Computed values

PBEsol gives Hf<sub>2</sub>Si<sub>2</sub>PI in P4mm, #99 (uniaxial [001] strain of +1%) an energy relative to the unstrained cell of 0.348 meV/atom and a uniaxial stress, positive in tension of 0.652 GPa. PBE predicts that NiAs<sub>2</sub> in C2/c, #15 (uniaxial strain ∥ [001]: +3%, transverse dimensions constant) has an energy relative to the unstrained cell of 13.61 meV/atom and a uniaxial stress, positive in tension of 7.656 GPa. PBEsol predicts that TaNb<sub>3</sub>C<sub>2</sub>N<sub>2</sub> in I4/mmm, #139 ((001) biaxial strain, ε = -1.5%) (remark: doubtful) has an energy relative to the unstrained cell of 13.13 meV/atom. PET-OMat-S (machine-learned potential) predicts that FePtPdNi in P2/m, #10 (uniaxial strain ∥ [100]: +4.5%, transverse dimensions constant) has an energy relative to the unstrained cell of 20.62 meV/atom and a uniaxial stress, positive in tension of 7.412 GPa. MACE-MPA-0 (machine-learned potential) predicts that Fe5Co2Pd2Ni in Amm2 (-2% uniaxial strain along [100]) has an energy relative to the unstrained cell of 1.716 meV/atom and a uniaxial stress, positive in tension of -2.267 GPa. MACE-MPA-0 (machine-learned potential) gives K2NaMnF6 in I4/mmm (-2.4% biaxial strain in the (001) plane) an energy relative to the unstrained cell of 5.144 meV/atom and a mean in-plane stress, positive in tension of -2.335 GPa. PET-OMat-S (machine-learned potential) predicts that Sr<sub>2</sub>TiFeO<sub>6</sub> in Fm-3m, #225 (uniaxial strain ∥ [110]: +3%, transverse dimensions constant) has an energy relative to the unstrained cell of 8.244 meV/atom and a uniaxial stress, positive in tension of 6.340 GPa. PET-OMat-S+D3(BJ) (machine-learned potential) predicts that Se in P3<sub>1</sub>21, #152 ((0001) biaxial strain, ε = +1.5%) has an energy relative to the unstrained cell of 1.023 meV/atom and a mean in-plane stress, positive in tension of 0.432 GPa. PW91 predicts that hexagonal WSi2 in P6222 (+1.6% biaxial strain in the (0001) plane) has an energy relative to the unstrained cell of 7.952 meV/atom and a mean in-plane stress, positive in tension of 5.636 GPa. rigid-ion Morse (force field) gives Ba<sub>2</sub>TiSi<sub>2</sub>O<sub>8</sub> in P4bm, #100 ((001) biaxial strain, ε = +1.5%) an energy relative to the unstrained cell of 4.737 meV/atom and a mean in-plane stress, positive in tension of 3.392 GPa. PBEsol gives KLaTi2O6 in Amm2 (-1% uniaxial strain along [100]) an energy relative to the unstrained cell of 1.069 meV/atom and a uniaxial stress, positive in tension of -2.777 GPa. PBEsol gives BaAg<sub>2</sub>GeS<sub>4</sub> in I-42m, #121 ((001) biaxial strain, ε = +2%) an energy relative to the unstrained cell of 5.238 meV/atom and a mean in-plane stress, positive in tension of 1.907 GPa. revPBE gives Mg<sub>2</sub>CdZnSe<sub>4</sub> in Pm, #6 (uniaxial [100] strain of +2%) an energy relative to the unstrained cell of 2.201 meV/atom and a uniaxial stress, positive in tension of 1.271 GPa. MACE-MPA-0 (machine-learned potential) gives Sc<sub>3</sub>Zn<sub>2</sub>InO<sub>8</sub> in Cm, #8 (+1.5% (010) biaxial strain, out-of-plane dimension fixed) an energy relative to the unstrained cell of 5.314 meV/atom and a mean in-plane stress, positive in tension of 4.291 GPa. LDA predicts that SiGe in P-3m1, #164 (uniaxial [0001] strain of -4.5%) has an energy relative to the unstrained cell of 25.24 meV/atom and a uniaxial stress, positive in tension of -8.787 GPa. MACE-MPA-0 (machine-learned potential) gives AlB<sub>3</sub>As<sub>4</sub> in P-43m, #215 ((001) biaxial strain, ε = -1.5%) an energy relative to the unstrained cell of 3.035 meV/atom and a mean in-plane stress, positive in tension of -2.061 GPa.